GLLB-SC run on BeCd2HgS4 (space group Pmm2) finished: conduction-band effective mass = 0.20 mₑ
GGA-PBEsol run on In2GeSiO7 (space group Cm, monoclinic), -1% isotropic strain within the (001) plane finished: conduction-band effective mass = 0.30 mₑ
GGA-PBE run on MoW2O9 (space group Cmmm, orthorhombic), uniaxially strained by +1% along [100] (remark: doubtful: the gap is so narrow that the bands may be inverted) finished: conduction-band effective mass = 0.23 mₑ
SCAN run on GeAsO3 (space group Fm-3m) (remark: doubtful) finished: conduction-band effective mass = 0.24 mₑ
mBJ run on Li2PBiO6 (space group R3, rhombohedral) finished: conduction-band effective mass = 0.83 mₑ
GGA-PBEsol run on wurtzite lithium iodide, -2.25% isotropic strain within the (0001) plane finished: conduction-band effective mass = 0.33 mₑ
GGA-PBE run on AlGa3P4 (space group P-43m), -2.4% biaxial strain in the (001) plane finished: conduction-band effective mass = 0.32 mₑ
GGA-PBEsol run on ordered ZnSe0.5S0.25Te0.25 (space group Pm, monoclinic), -1.5% isotropic strain within the (010) plane finished: conduction-band effective mass = 0.11 mₑ
GGA-PBEsol run on monoclinic LiYO2 (space group P21/c), -3.6% uniaxial strain along [010] finished: conduction-band effective mass = 0.49 mₑ
GFN1-xTB (tight binding) run on GeSi2N4 (space group Cc, monoclinic), uniaxially strained by +1% along [010] finished: conduction-band effective mass = 0.68 mₑ
PBE+D3(BJ) run on WSeS (space group P-3m1) (remark: doubtful) finished: conduction-band effective mass = 0.44 mₑ
GGA-PBEsol run on calcium-ferrite-type Co2CaO4 finished: conduction-band effective mass = 1.48 mₑ